DFT results

Task: estimate the AM05 result for La3Ni [#62].
Answer: mean density of states in a window of roughly ±0.4 eV centred on EF 1.251 states/eV per atom

Q: What does hybrid DFT (HSE06) give for neutral antisite Al on the Sc sublattice in YSc2AlN4 [#166] (32 atoms/cell)?
A: The calculated widest DOS gap near the Fermi level EF is 1.307 eV and the calculated HOMO-LUMO gap is 1.307 eV.

Q: What does HSEsol give for MoNi7 [P-6m2]?
A: The mean density of states in a window of roughly ±0.4 eV centred on EF is 0.679 states/eV per atom.

Task: estimate the DFT (PBEsol) result for a Fe substitutional on Ru in Sr2RuNbO6 [#225] (1/4 substitution).
Answer: mean density of states in a window of roughly ±0.4 eV centred on EF 0.372 states/eV per atom, spin polarization near the Fermi level -32.42 %, cell spin magnetic moment 2.664 μ_B and largest atomic spin magnetic moment 0.878 μ_B

Task: estimate the N12 result for a neutral O-site vacancy (3-fold site) in beta-UCdO4 (24 atoms/cell).
Answer: cell spin magnetic moment 1.994 μ_B and largest atomic spin magnetic moment 0.938 μ_B

Q: What does SevenNet-0 (machine-learned potential) give for scandium aluminate perovskite [#62]?
A: The formation enthalpy is -3.3 eV/atom.

Q: What does PET-MAD-S 1.6 (machine-learned potential) give for the (11-20) facet of ordered AlAs0.6Sb0.4 [#160] (film thickness 8.3 Å)?
A: The γ_surf is 0.7 J/m².

Q: What does DFT (r2SCAN) give for a Cl substitutional on Se (site 2 of 4) in Ta2WMoSe8 [#187] (1/32 substitution) (remark: doubtful: it includes the strain energy of another functional's geometry)?
A: The substitution energy is 0.6 eV.